Computed values

Q: What does HSE06 give for Ga4NP2Sb in Pm (remark: doubtful: it includes the strain energy of another functional's geometry)?
A: The ΔHf is -0.15 eV atom⁻¹.

Task: estimate the r2SCAN result for La3Ni2N6 in I4/mmm (same cell size and shape as La3Ni2O6).
Answer: density of states N(E) averaged over approximately EF ± 0.4 eV 0.946 states/eV per atom

Q: What does PBEsol give for Ba2CrNbO6 in Fm-3m (-0.8% uniaxial strain along [111]) (remark: not the ground state)?
A: The magnetic moment per atom is 0.30 μB per atom.

Q: What does revPBE0 give for BaAl2Mn2O8 in P-3?
A: The highest spin moment of any atom is 2.745 μB.

Q: What does r2SCAN give for BaCu2O3 in Cmmm (-0.5% biaxial strain parallel to (001))?
A: The density of states N(E) averaged over approximately EF ± 0.2 eV is 0.291 states/eV per atom, the total energy per atom referenced to zero strain is 0.826 meV atom⁻¹ and the average in-plane normal stress (+ tensile, − compressive) is -1.625 GPa.

Task: estimate the SevenNet-0 (machine-learned potential) result for Hf3VO8 in P-4m2 (remark: without LO-TO splitting).
Answer: top zone-centre optical mode 656 cm^-1

Q: What does r2SCAN give for Bi2YS4I in C2/m (remark: doubtful: it relaxed to a cell whose proportions differ from the given one's by over 8%)?
A: The directionally averaged hole effective mass (harmonic mean) is 0.561 m_0.

Task: estimate the GW (G0W0@HSE06) result for C6H10O3 in P32 (P = 4 GPa).
Answer: theoretical VBM–CBM gap 8.29 eV